DFT results

The band of the skeletal bend at CH bonded to two C and Hf (the lower in wavenumber of 2 such; 4 modes per cell) at the reacting site after the step O-Hf(C5H5)2Cl* + H2O → O-Hf(C5H5)2(OH)* + HCl (earlier: HfCp2Cl2 binds at O-H and loses Cl as HCl) on alpha-cristobalite SiO2 (101) surface carrying 4.9 × 10¹⁴ single silanols/cm² (computational cell 1.6 nm² in area) was studied in rev-vdW-DF2 (remark: such values missed their lab check in r2SCAN+rVV10; the product may have lower forms), where its intensity-weighted ⟨ν̃_harm⟩ equals 612 cm-1.